DFT results

Within harmonic transition-state theory on rev-vdW-DF2, the reaction Hf(N(CH3)2)3(NH3)(Cp)* → Hf(HN(CH3)2)(N(CH3)2)2(NH2)(Cp)* on Hf/N-terminated HfN(100) (remark: this method missed its lab check on barriers; a much lower path may exist) is found to have a log10(k_f/s⁻¹) at 200 °C of -4.0, a log10(k_f/s⁻¹) at 300 °C of -1.0, a log10(k_f/s⁻¹) at 400 °C of 1.0 and a decadic logarithm of the backward rate coefficient in s⁻¹ at 300 °C of -7.9.
Within harmonic transition-state theory on rev-vdW-DF2, the reaction Ru(Me-amd)2(CO)2* → Ru(Me-amd)2(CO)* + CO* on Ru(10-15) precovered with 5.9 NH per nm² (1.69 nm² cell, Me-amd: N,N'-dimethylacetamidinate) (remark: this method missed its lab check on clean surfaces' barriers; the layer rearranges into a higher form than its reference, and a lower one may exist; the search may have missed a lower arrangement of the layer; may be too fast, as any rise to the separated fragments isn't counted) is found to have a log10(k_f/s⁻¹) at 200 °C of 9.2, a log10(k_f/s⁻¹) at 300 °C of 9.8 and a log10(k_f/s⁻¹) at 400 °C of 10.3.
Within harmonic transition-state theory on RPBE//rev-vdW-DF2, the reaction Ru(EtCp)2* + H* → Ru(EtCp)* + EtCpH* on Al-terminated RuAl(100) precovered with 13.6 H per nm² (1.61 nm² cell, EtCpH: 1-ethylcyclopentadiene) (remark: only an estimate, as no saddle converged; may be too fast, as any rise to the separated fragments isn't counted) is found to have a log10 of the forward rate constant in site⁻¹ s⁻¹ at 200 °C and unit coverages of -6.9, a log10 of the forward rate constant in site⁻¹ s⁻¹ at 300 °C and unit coverages of -3.6 and a log10 of the forward rate constant in site⁻¹ s⁻¹ at 400 °C and unit coverages of -1.3.
the decomposition of surface-bound CHNH to surface-bound CNH and hydrogen adatom on Pt(111) was studied in harmonic transition-state theory on rev-vdW-DF2 (remark: this method missed its lab check on barriers), where its log10(k_f/s⁻¹) at 200 °C equals 4.0, its log10(k_f/s⁻¹) at 300 °C equals 5.6, its log10(k_f/s⁻¹) at 400 °C equals 6.8 and its common logarithm of the rate constant of the back reaction in s⁻¹ per site, at 300 °C and unit coverages equals 3.2.